Calculations on GaAs (F-43m) with Hg replacing 3.12% of the Ga atoms (6.9×10²⁰ cm⁻³) (neutral dopants in a periodic supercell, undoped r2SCAN lattice parameters, without SOC) with TASK on r2SCAN geometries (remark: the same calculation in HSE06 missed its lab check) yield a computed change in the band gap (undoped host with as many holes in jellium) of 0.009 eV, a rise of the absorption edge (undoped host with as many holes in jellium) of 0.429 eV, an optical effective mass (undoped host with as many holes in jellium) of 0.402 m_e and a unscreened plasma energy (undoped host with as many holes in jellium) of 1.54 eV.
With r2SCAN meta-GGA, we obtain for P substituting for Si at the coincidence interface of tetragonal WSi2(110) with Si-terminated 3C-SiC(111) (most stable site, one solute atom per 0.71 nm², matched at 4:9 surface cells, rotated by 0.2°, SiC strained by -1.7% and -2.5%) (remark: an idealized interface, with no sites tried inside the SiC) a shortest P-Si distance from the solute of 2.25 Å, a shortest P-W distance from the solute of 2.59 Å, a Bader charge of the P solute of -1.06 e, a Hirshfeld magnetic moment of the P solute of 0.00 μB and a Voronoi volume of the P solute of 15.1 Å³.
Calculations on Pt on La's site in rhombohedral LaAlO3 (space group R-3c) (with the pure elements as reservoirs) with HSE06 hybrid DFT (remark: a hybrid suits this metal reservoir poorly; not checked against measurements) yield a formation energy with Fermi level at valence band top (charge -2) of 16.69 eV and a formation energy with Fermi level at valence band top (charge -3) of 20.93 eV.
Calculations on an O atom (bonded to 3 Ga; 3.43 Å from the defect) at interstitial H (charge +1; as a hydroxyl; nearest metals Ga at 2.6 Å, Ga at 2.6 Å, Ga at 2.7 Å, Ga at 3.1 Å and In at 3.3 Å) in amorphous In-Ga oxide (In:Ga = 1:2) with HSE06 on r2SCAN geometries (remark: such values missed their lab check; a learned potential made the glass; includes a lasting rearrangement of the glass) yield a quadrupole coupling C_Q of ¹⁷O of 6.18 MHz.
With B3LYP-D4/C-PCM, we obtain for the aqueous cleavage of the Si-N bond of Si(SiH3)(NH2)2-NHSiH3 (a cluster model of silicon-rich nitride) by HF with H3O⁺ (3 additional explicit water molecules, 1 M preassociated etchant, associative pathway) (remark: this method missed its lab check; probably overstates the barrier, as another protonated group would leave first; ωB97M-V's Si-N barriers are far below those from measured etch rates) a Gibbs energy rise at 25 °C (between the two points that set ωB97M-V's barrier) of 51.5 kJ/mol.
Calculations on a surface O atom (bonded to 4 La; 0.9 Å below the adsorbate-free surface's top heavy atom) beside reacted SiCl4 (split into Cl3Si (on La and O) and Cl (on La)) on hexagonal La2O3 with a bare (0001) surface (adsorbate coverage of 0.83 per nm²) with r2SCAN ΔSCF on r2SCAN+rVV10 geometries (remark: its lab check passed, but had no case like this; other products may be lower; a little less sure, as it converged slowly) yield a core-level O 1s binding energy (from the vacuum level of the adsorbate-free surface, calibrated to one measured line) of 532.90 eV.
Calculations on gaseous RhH(CO)3 (name: tricarbonylhydridorhodium) with binary-encounter-Bethe (BEB) theory on G0W0 levels//ωB97X-D3(BJ) (remark: not checked against measurements) yield a peak total electron-impact ionization cross section of 15.6 Å² and an electron energy at the peak of the ionization cross section of 86 eV.
Calculations on CoSi2(111) with Si–Co–Si trilayer termination and 3.6 Cl atoms nm⁻² adsorbed on the initially clean surface (A = 1.10 nm² per surface cell) with r2SCAN+rVV10 yield a mean Bader charge before the modification (surface Si bonded to 1 Cl of the added atoms) of 0.41 e, a mean Bader charge after the modification (surface Si bonded to 1 Cl of the added atoms) of 1.00 e, a mean length of the intact back bonds to Co before the modification (surface Si bonded to 1 Cl of the added atoms) of 2.264 Å and a mean length of the intact back bonds to Co after the modification (surface Si bonded to 1 Cl of the added atoms) of 2.353 Å.
With LAK ΔSCF on r2SCAN geometries, we obtain for an O atom (neighbours Ga at 1.90 Å (which has 4 O), Zn at 2.10 Å (4 O), In at 2.22 Å (5 O), In at 2.26 Å (6 O); 2.76 Å from the defect) at an O vacancy (charge +2; the missing O was bonded to 2 In, 1 Ga and 1 Zn; nearest metals Zn at 2.2 Å, In at 2.3 Å, In at 2.3 Å, Ga at 2.9 Å and Ga at 3.2 Å) in amorphous phase of In-Ga-Zn-O with 1:3:2 cation stoichiometry (remark: not checked against measurements; a learned potential made the glass; without the cell's charged background, about 0.2 eV higher per unit of positive charge) a core-level O 1s binding-energy shift (relative to its element's mean in the defect-free film) of 0.09 eV.
With r2SCAN meta-GGA, we obtain for Cl diffusion along the coincidence interface of Cu(111) with β-Si3N4(0001) (matched at 9:1 surface cells, rotated by 0°, Si3N4 strained by -0.3% and -0.3%) (remark: this method missed its lab check; an idealized interface) an activation energy including any defect formation (along [-101]) of 1.61 eV and an activation energy including any defect formation (along [1-21]) of 1.61 eV.
Calculations on a terminal O with a dangling bond, attached to one Si, near the interface of SiO2 on Si(001) in model 3 (5.3 Å into the amorphous SiO2 from interface 1, total charge 0, reaction: O-H + H′2 → O-H′ + HH′) with r2SCAN+rVV10 (remark: one path at one site in one model; the products have a lower arrangement; the same calculation in HSE06 missed its lab check) yield an energy of the final state relative to the neutral passivated site alone and H2 in the gas of -0.02 eV.
With ωB97X-D3(BJ), we obtain for the product complex for the gas-phase ligand-exchange reaction VOCl3 + AlH(CH3)2 → VH(O)Cl2 + Al(CH3)2Cl (singlet spin state) a V-Cl distance (bond that the reaction breaks) of 2.38 Å, a V-Cl Mayer bond order (bond that the reaction breaks) of 0.71, a Al-H distance (bond that the reaction breaks) of 3.40 Å, a Al-H Mayer bond order (bond that the reaction breaks) of 0.00, a V-H distance (bond that the reaction forms) of 1.57 Å and a V-H Mayer bond order (bond that the reaction forms) of 0.91.
Calculations on single-layer SnS-type PbGeTe2 with upper Ge/Te and lower Pb/Te atoms (uniform polarization switching, lattice not relaxed along the path) with DFT-LDA (remark: not checked against measurements) yield a switching barrier of 24.93 meV per 4-atom cell.
Calculations on the gas-phase abstraction Ni(Me-amd)2 + H → Ni(CH3NC(CH2)NCH3)(Me-amd) + H2 (Me-amd: N,N'-dimethylacetamidinate) with PW6B95-D3(BJ)//ωB97X-D3(BJ) (remark: the same calculation in ωB97M-V missed its lab check on activation energies) yield an activation enthalpy at 298 K (from separated reactants, doublet path) of 21.1 kJ/mol.
Calculations on Rh(Hf) in HZO (HfZrO4) (space group Pc) (polar orthorhombic phase, Hf and Zr in alternate (001) planes, charge +1, spin 1, about C1 symmetry, nucleus: Hf with 7 O at 2.02 to 2.40 Å, 3.43 Å from the atom with the most spin) with PBEsol on HSE06 geometries (remark: hardly checked against measurements for such a metal; the isotropic part lacks core polarization) yield an isotropic ¹⁷⁷Hf hyperfine coupling a of 3.63 MHz and an axial ¹⁷⁷Hf hyperfine coupling b (A∥ = a + 2b) of 0.69 MHz.
Calculations on the reaction HCOOH* → HCO* + OH* on Ru(0001) precovered with 1.3 dmpd per nm² (1.59 nm² cell, dmpd: 2,4-dimethylpentadienyl) with RPBE//rev-vdW-DF2 yield an activation barrier from the adsorbed reactant of 0.59 eV.
Calculations on Pt(MeCp)Me3 adsorbed on bare GaN(10-10) (coverage 1.01 per nm², reacted: split into PtC8H13 (on Ga and N) and CH3 (on Ga), 4 Pt-C bonds opened) with rev-vdW-DF2//r2SCAN+rVV10 (remark: not checked against measurements; other products may be lower) yield a reactive adsorption energy from the gas (negative if exothermic) of -2.33 eV.
With GGA-PBEsol, we obtain for the band of the antisymmetric Si-C stretch of CH3 bonded to Si (mixed with the rock of CH3 bonded to Si; one mode per cell) at the reacting site before the step O-SiMe3* + GaMe3 → O-GaMe2* + SiMe4 (earlier: SiMe3(NMe2) binds at O-H and loses NMe2 as HNMe2) on (101)-oriented alpha-cristobalite SiO2 with 4.9 Q3 Si-OH surface sites per nm² (A_cell = 1.6 nm²) a mean length of the stretching bonds of 1.865 Å.
With HSE06 hybrid DFT, we obtain for Mn on Ga's site in zinc-blende GaAs (space group F-43m) (charge -1, spin 5/2, about Td symmetry, nucleus: As with 4 Ga at 2.45 to 2.46 Å, 10.13 Å from the atom with the most spin, mean of 12 alike) (remark: the isotropic part lacks core polarization; in a test radical the isotropic part was over 25% off the all-electron value) an isotropic ⁷⁵As hyperfine coupling a of 0.81 MHz and an axial ⁷⁵As hyperfine coupling b (A∥ = a + 2b) of 0.07 MHz.
Calculations on Sn on C's site next to a vacancy of C in C (space group Fd-3m) (net spin 1 μB at charge -1 and 0 μB at charge -2) with r2SCAN meta-GGA (remark: such values missed their lab check) yield a relaxation energy (charge -1, from the geometry of charge -2) of 0.02 eV, a Huang Rhys factor (charge -1, from the geometry of charge -2) of 0.17, an effective phonon energy (charge -1, along the -1/-2 configuration coordinate) of 110 meV, a relaxation energy (charge -2, from the geometry of charge -1) of 0.02 eV, a Huang Rhys factor (charge -2, from the geometry of charge -1) of 0.18 and an effective phonon energy (charge -2, along the -1/-2 configuration coordinate) of 114 meV.
Calculations on a C atom (bonded to O and Mo; one of 5 alike) of intact adsorbed Mo(CO)6 on clean m-HfO2(001) (adsorbate coverage of 0.95 per nm²) with r2SCAN ΔSCF on r2SCAN+rVV10 geometries (remark: its lab check passed, but had no case like this; the surface is metastable, as it has a lower form; a bond of the surface opens) yield a core-level C 1s binding energy (from the vacuum level of the adsorbate-free surface, calibrated to one measured line) of 292.04 eV.
With binary-encounter-Bethe (BEB) theory on Hartree-Fock orbitals with an ωB97M-V threshold, we obtain for gaseous Ti(NH2)2(NMe2) (name: diamido(dimethylamido)titanium) (remark: not checked against measurements) a total electron-impact ionization cross section at 8 eV of 0.156 Å², a total electron-impact ionization cross section at 10 eV of 0.444 Å² and a total electron-impact ionization cross section at 12 eV of 1.25 Å².
With HSE06 hybrid DFT, we obtain for a gallium vacancy near the interface of HfO2 with the (0001) surface of GaN (in GaN, 6.1 Å from interface 1 (GaN (0001), Ga face, against HfO2), 4 N neighbours) (remark: one site in one model; a metastable level; the defect moves or rebonds away from this site; a broken-symmetry spin state; this method missed its lab check; includes rebonding) a vertical level above valence band of GaN (charge +2 to +1) of 2.85 eV, a relaxation energy after the vertical transition (charge +2 to +1) of 1.61 eV and a mass-weighted displacement ΔQ between the charge states (+2/+1) of 12.6 amu^½ Å.
With HSE06 on r2SCAN geometries, we obtain for an O atom (bonded to 4 Zn; 3.85 Å from the defect) at an O vacancy (charge +2; the missing O was bonded to 1 Ga and 2 Zn; nearest metals Zn at 2.0 Å, Zn at 2.7 Å, Ga at 2.7 Å, Zn at 2.8 Å and Zn at 3.0 Å) in amorphous Ga-Zn oxide (Ga:Zn = 1:5) (remark: such values missed their lab check; a learned potential made the glass; includes a lasting rearrangement of the glass) a quadrupole coupling C_Q of ¹⁷O of 2.49 MHz.